Calculated properties

Crystal, Space group, Case, Theory, Remark, ²⁹Si Fermi contact term [MHz], Anisotropic ²⁹Si hyperfine constant b (A∥ = a + 2b) [MHz]
β-Si3N4, -, "substitutional Y impurity at the Si site, charge -2, spin 1/2, about Cs symmetry, nucleus: Si with 4 N at 1.72 to 1.73 Å, 7.39 Å from the atom with the most spin", r2SCAN on HSE06 geometries, this charge is never the stable one; the isotropic part lacks core polarization, -12.1, -0.61
Si, -, "complex of a N interstitial defect and Sb on a lattice site, charge +1, spin 1/2, about Cs symmetry, nucleus: Si with 4 Si at 2.36 to 2.37 Å, 9.54 Å from the atom with the most spin", r2SCAN on HSE06 geometries, sensitive to the k-mesh; the isotropic part lacks core polarization, -11.1, -1.27
α-quartz SiO2, No. 154, "complex of a vacant O site and a substitutional Mg impurity at the Si site, charge +1, spin 1/2, about C1 symmetry, nucleus: Si with 4 O at 1.59 to 1.67 Å, 1.67 Å from the atom with the most spin", PBEsol on HSE06 geometries, "HSE06, which gave the structure, may spread the hole too far; the isotropic part lacks core polarization", 24.6, -0.57
4H-SiC, P63mc, "interstitial C next to interstitial N, 4H polytype, charge 0, spin 1/2, about C1 symmetry, nucleus: Si with 4 C at 1.84 to 1.89 Å, 2.75 Å from the atom with the most spin", HSE06, this charge is never the stable one; the isotropic part lacks core polarization, -102, -7.07
sinoite (Si2N2O), -, "substitutional Fe impurity at the Si site, charge -1, spin 5/2, about C1 symmetry, nucleus: Si with 1 O at 1.58 Å and 3 N at 1.73 to 1.74 Å, 3.18 Å from the atom with the most spin", PBEsol on HSE06 geometries, the isotropic part lacks core polarization, -6.84, -0.79